compound  space group  system  functional  remark  result
gas-phase dissociative ionization e⁻ + TiCpH3 → TiH3 + Cp⁺ + 2 e⁻  -  -  r2SCAN-D4//ωB97X-D3(BJ)  not checked against measurements  thermodynamic threshold energy at 0 K 12.17 eV
AlN(0001) with 75% of the surface Al atoms bearing NH2 and 25% bearing NH3  -  reaction N-H* + Hf(MeCp)2Me2 → N-Hf(MeCp)Me2* + MeCpH (Hf(MeCp)2Me2 = dimethylbis(methylcyclopentadienyl)hafnium), 1.00 nm² supercell  HSE06-D3(BJ)//r2SCAN+rVV10  r2SCAN+rVV10 missed its lab check on barriers; a higher saddle may lie on the way; a lower path may exist; crowded by its periodic images; the polar slab has an unscreened field  activation energy from the adsorbed state 2.59 eV; apparent barrier (transition state vs. separated reactants) 1.78 eV
the gas-phase dissociative electron attachment e⁻ + MoOBr3 → MoOBr2 + Br⁻  -  -  ωB97M-V//ωB97X-D3(BJ)  not checked against measurements  thermodynamic threshold energy at 0 K -0.69 eV
rutile TiO2 with 1 Ge for Ti in 8 formula units  -  (001) film at -2% biaxial strain, space group C2/m, the ideal rutile cell's axes a ≤ b, single domain at 0 K and fixed strain  r2SCAN+rVV10 with PBEsol's Born charges and ε∞  this method missed its lab check; undoped rutile TiO2 comes out much too soft  average static permittivity ⟨εs⟩ 137; zero-frequency dielectric constant for E ⊥ film plane 132; static dielectric constant along a 139; zero-frequency dielectric constant for E ∥ b 139; static dielectric constant along c 132
decomposition of adsorbed CC(O)CHCO to adsorbed CHC(C)O and adsorbed CO on the Rh(211) surface  -  -  harmonic transition-state theory on optB88-vdW//rev-vdW-DF2  the same calculation in rev-vdW-DF2 missed its lab check on barriers  decadic logarithm of the forward rate coefficient in s⁻¹ at 200 °C 8.6; decadic logarithm of the forward rate coefficient in s⁻¹ at 300 °C 9.6; decadic logarithm of the forward rate coefficient in s⁻¹ at 400 °C 10.3; common logarithm of the rate constant of the back reaction in s⁻¹ per site, at 300 °C and unit coverages 0.9
amorphous Ga2O3 (a-Ga2O3)  -  O atom (bonded to 4 Ga at 1.83 to 2.09 Å), quenched structure 3, no defects  r2SCAN with semicore states  such values missed their lab check; a learned potential made the glass  ¹⁷O quadrupolar coupling constant C_Q -3.11 MHz
amorphous InGaZnO4  -  O atom (bonded to 1 In, 1 Ga and 1 Zn; 3.84 Å from the defect) at interstitial H (charge -1; as H on metal; nearest metals In at 1.8 Å, Zn at 2.0 Å, In at 2.2 Å, In at 2.7 Å and Zn at 2.8 Å)  r²SCAN  not checked against measurements; a learned potential made the glass; usually not the lowest form at this charge; without the cell's charged background, about 0.2 eV higher per unit of positive charge; with the core hole its sign may differ  initial-state O 1s core-level shift (CLS) from the mean O binding energy in the defect-free film -0.46 eV; change in the atom's initial-state O 1s binding energy on introducing the defect 0.03 eV
solid AsI3  -  molecular crystal, space group R-3, 2 formula units per primitive cell  rev-vdW-DF2  the crystal's bond lengths may be wrong, to judge by measurements; the crystal's vibrations may need more k-points  lowest optic mode frequency at the Brillouin-zone centre 40 cm-1
4H-SiC  P63mc, hexagonal  B substituting for Si complexed with the C self-interstitial, 4H polytype, charge 0, spin 1/2, on the hexagonal site of Si, about Cs symmetry, nucleus: C with 1 C at 1.52 Å and 3 Si at 1.84 to 1.94 Å, 1.52 Å from the atom with the most spin  HSE  -  ¹³C hyperfine tensor eigenvalue with the smallest absolute value -22.8 MHz; A(¹³C) principal value (second largest in magnitude) -23.9 MHz; A(¹³C) principal value (largest in magnitude) -26.2 MHz; core spin-polarisation contribution to the ¹³C Fermi contact term 2.55 MHz
amorphous SiO2 with 4.1×10¹⁴ OH/cm²  -  TiCl4 adsorbed on a full inhibitor layer of bis(dimethylamino)dimethylsilane (bound by SiMe2(NMe2)2 + H* → SiC4H12N* + C2H7N; 2.1 per nm²), 1.45 nm² supercell  HSE06-D3(BJ)//r2SCAN+rVV10  not checked against measurements; one patch of a glass that a learned potential made; the slab has a lower form  ΔE_ads for the molecularly adsorbed state (negative = stable) -0.65 eV
Si(001)-(2×1):H surface (termination intact outside the sites involved)  -  band of the umbrella of GeH3 bonded to Si (2 modes per cell) at the reacting site after the step Ge2H6(g) → GeH3* + GeH3* (at the two atoms of one dimer (bare Si and bare Si)), cell area 2.4 nm²  rev-vdW-DF2  the product may have lower forms  intensity-weighted harmonic frequency ΣI_iω_i/ΣI_i 746 cm-1
gas-phase reaction e + InBr2 → InBr + Br⁺ + 2e  -  -  B2GP-PLYP-D3(BJ)//ωB97X-D3(BJ)  not checked against measurements  thermodynamic threshold energy at 0 K 13.06 eV
SiH3⁺ + B + 2e⁻ fragmentation channel of gas-phase B(SiH3) under electron ionization  -  -  ωB97M-V//ωB97X-D3(BJ)  not checked against measurements; a structure keeps a stray imaginary mode  thermodynamic threshold energy at 0 K 10.55 eV
α-Al2O3  R-3c, rhombohedral  Li at an interstitial site, in the lowest-energy configuration along its migration path  r²SCAN  a rival form or path lies close; not checked against measurements  P_min (q = +1, EF at VBM), lowest principal value of the elastic dipole tensor Pij (P > 0 for expansion) -0.7 eV; intermediate principal value of the force dipole tensor (elastic dipole, positive for dilation of the crystal) in the +1 charge state, EF at the valence band top -0.7 eV; maximum eigenvalue of the elastic dipole tensor Pij for q = +1 and EF = E_VBM (positive = expansive) 20.0 eV
electron-impact ionization of [LiBr]2(g) with fragmentation (ion: LiBr⁺, neutral: LiBr, outgoing electrons: 2)  -  -  CCSD(T)//ωB97X-D3(BJ)  not checked against measurements  thermodynamic threshold energy at 0 K 11.04 eV
formation of NH2NH* and H* from N2H4* on the Ru(0001) slab with Cp preadsorbed at a surface density of 1.9 nm⁻²  -  surface cell area 1.59 nm²  r2SCAN+rVV10//rev-vdW-DF2  not checked against measurements  reaction energy relative to isolated adsorbed species, without coadsorbate interactions -0.90 eV
Al2Y  Fd-3m, cubic  Cl at an interstitial site  r²SCAN  not checked against measurements  E_f − E_f,min for Cl sites, Al-rich limit bounded by zero native defect formation energy 2.50 eV; E_f − E_f,min for Cl sites, Y-rich limit bounded by zero native defect formation energy 1.69 eV; formation energy above that of the most favorable Cl site, for chemical potentials at the middle of their allowed range 1.15 eV
TiSi2  Fddd, orthorhombic  N atoms randomly occupying interstitial sites, defect-to-lattice-site ratio 11.9:100  r2SCAN on PBEsol geometries  a cell changed shape, which a film might not allow  N(EF) 0.39 states/(eV atom)
H_i in the interfacial region of Si4O5N2 on Si(001)  -  0.1 Å from interface 1 into the Si, q = +1: bonded to 1 N, q = -1: bonded to 1 Si  HISS  one site in one model; one charge is only metastable; the same calculation in HSE06 missed its lab check  +1/0 trap level above the silicon valence band edge 1.53 eV
gas-phase dissociation SiF2(NMe2) → SiF2 + NMe2  -  -  PBE0-D3(BJ)//ωB97X-D3(BJ)  not checked against measurements  BDE at 0 K 2.12 eV
gas-phase ligand-exchange intermediate (reactants MoO2I2 + BH3, products MoH(O)2I + BH2I)  -  singlet, whose only reacting bonds are the old Mo-I and the new Mo-H, off the path  ωB97M-V//ωB97X-D3(BJ)  not checked against measurements  H_rel (298 K, separated reactants as zero) -113.3 kJ mol⁻¹
iPrCpH adsorbed on bare Cu(111)  -  coverage 1.14 per nm², intact  r2SCAN+rVV10  -  deformation energy of the surface 0.10 eV; E(adsorbate in adsorbed geometry) − E(relaxed free adsorbate) 0.22 eV; adsorbate-surface interaction energy E_int at the adsorbed geometry -1.45 eV; nonlocal vdW term of the adsorption energy -0.67 eV
the gas-phase reaction ZnHI → Zn + HI  -  -  transition-state theory on ωB97M-V//PBE0-D3(BJ)  not checked against measurements; spin-contaminated  log10 of the first-order rate coefficient at the high-pressure limit, in s⁻¹, at 200 °C -16.0; log10 of the first-order rate coefficient at the high-pressure limit, in s⁻¹, at 300 °C -10.8; log10 of the first-order rate coefficient at the high-pressure limit, in s⁻¹, at 400 °C -7.1
reaction Ta(CH3C(CH2)(CH3)N)(N(CH3)2)3* → Ta(N(CH3)2)3* + CH3C(CH2)(CH3)N* on Si-terminated TaSi2(10-12)  -  -  rev-vdW-DF2  this method missed its lab check; the barrier may be far too high, as the path may not begin at the reactant's lowest pose  activation energy from the adsorbed reactant 1.99 eV
amorphous HfO2 with 6.7 OH per nm²  -  reaction O-H* + Hf(OtBu)4 → O-Hf(OtBu)3* + tBuOH (Hf(OtBu)4 = tetrakis(tert-butoxo)hafnium) at a full inhibitor layer of (dimethylamino)trimethylsilane (bound by SiMe3(NMe2) + H* → SiC3H9* + C2H7N; 2.5 per nm²), 1.19 nm² cell  rev-vdW-DF2//r2SCAN+rVV10  not checked against measurements; a surface atom is drawn up, over an unknown barrier; one patch of a glass that a learned potential made  reaction energy to the adsorbed products, relative to the separated reactants 0.41 eV; reaction energy from the separated reactants to the separated products 0.74 eV
interstitial H near the interface of Al2O3 on As-terminated In0.5Ga0.5As(001)  -  d = 1.2 Å into In0.5Ga0.5As from interface #2, lower As-term. In0.5Ga0.5As(001) face/Al2O3, CN = 1 (As) for q = +1, CN = 1 (As) for q = -1  HISS  one site in one model; includes a wider rearrangement of the stack; the same calculation in HSE06 missed its lab check  effective correlation energy U_eff at charge state 0 -0.70 eV
an isolated pair of neutral Mn and Sr atoms  -  lowest electronic state found, relative to the separate atoms  scalar-relativistic CCSD(T)  not checked against measurements  potential energy of interaction with the atoms 0.8 Å apart 308.1 eV; potential energy of interaction with the atoms 0.9 Å apart 183.8 eV; potential energy of interaction with the atoms 1 Å apart 114.7 eV; potential energy of interaction with the atoms 1.1 Å apart 72.55 eV; potential energy of interaction with the atoms 1.2 Å apart 46.83 eV; potential energy of interaction with the atoms 1.3 Å apart 30.69 eV
GaN  -  Sb substituting for N, charge +2, spin 1, about C1 symmetry, nucleus: Ga with 3 N at 1.89 to 1.92 Å and 1 Sb at 2.47 Å, 2.47 Å from the atom with the most spin  DD-PBE0 on HSE06 geometries  the ground state is unsure  e²qQ/h for ⁶⁹Ga 45.0 MHz; spin-up minus spin-down electron count in the atom's Voronoi cell 0.067 electrons
ZrN  Fm-3m  slip by 1/2[1-10] on (110)  LDA on r2SCAN geometries  not checked against measurements  unstable SFE with out-of-plane relaxation only 1614 mJ/m²
B at the coincidence interface of Mo(110) with N-terminated TiN(111)  -  one solute atom per 0.98 nm², matched at 14:13 surface cells, rotated by 0.8°, TiN strained by 0.2% and -2.7%  r²SCAN  this method missed its lab check; an idealized interface, with no sites tried inside the TiN; the fracture surfaces are metastable  Rice-Wang change in work of separation per solute atom, solute on the TiN fracture surface (negative if embrittling) -2.40 eV; segregation-induced change in W_sep per unit area (solute staying on the TiN fracture surface) -0.39 J/m²
zinc-blende GeSi  -  Ta at an interstitial site  DD-RSH-CAM  a lower state may be missing; spin-orbit coupling matters here, and is left out; less sure for a partly filled d or f shell; this method missed its lab check  transition level ε(+/0) measured from the VBM 0.45 eV; transition level ε(+/0) measured down from the CBM 0.56 eV; transition level ε(0/−) measured from the VBM 0.88 eV; transition level ε(0/−) measured down from the CBM 0.13 eV
non-crystalline In2O3  -  reaction In-O + H2O → In-OH + H-O of one molecule with one In-O bond, single reaction site picked for a low TS: breaking bond 2.02 Å, first shell of attacked In 6 O, first shell of leaving O 3 In, angles to the bond at leaving atom 98° and 138°  rev-vdW-DF2 on r2SCAN+rVV10 geometries  barely checked against measurements; a learned potential made the glass; other bonds change too; probably about 0.2 eV too low, to judge by coupled cluster on molecules; the search is unsure in glasses with a metal; the attacked bond doesn't fully break  saddle-point energy (isolated molecule + pristine glass taken as zero) 0.40 eV; activation energy relative to the molecule's lowest-energy state next to the bond 0.46 eV